{"compound": "the reaction CO2* → CO* + O* on Ru/Si-terminated CsCl-type RuSi(110) precovered with 6.2 CO per nm²", "system": "0.97 nm² cell", "method": "optB88-vdW//rev-vdW-DF2", "remark": "the same calculation in rev-vdW-DF2 missed its lab check on clean surfaces' barriers", "activation barrier from the adsorbed reactant [eV]": 0.32, "reverse activation barrier from the separately adsorbed products [eV]": 1.09, "energy of the transition state less that on the clean surface, both relative to the gas [eV]": -0.05}
{"compound": "the reaction SiI3N(CH3)2* → N(CH3)2* + SiI3* on Si-terminated hexagonal MoSi2(10-11)", "method": "r2SCAN+rVV10//rev-vdW-DF2", "remark": "the same calculation in rev-vdW-DF2 missed its lab check", "activation barrier from the adsorbed reactant [eV]": 1.40, "energy of the transition state relative to the gas-phase reactant [eV]": 0.54}